Simulation summary

Ge–O bond cleavage in Ge(OH)3-OSiH3, a cluster model of oxidized SiGe, via acidic hydrolysis with H3O⁺ in aqueous solution (associative attack at 1 molar etchant, with 4 more water molecules included explicitly) was studied in ωB97M-V/SMD//B3LYP-D4 (remark: this method missed its lab check; in ωB97M-V/SMD it lies below a neighboring minimum, so is no barrier from that side; probably too high, as the hydronium must stay beside the bond), where its G_rel of the 3rd TS (H transfer, T = 25 °C, zero at separated reactants) equals 50.6 kJ/mol and its Gibbs free energy of the fourth transition state (Ge-O bond cleavage) relative to the separated reactants at 25 °C equals 52.0 kJ/mol.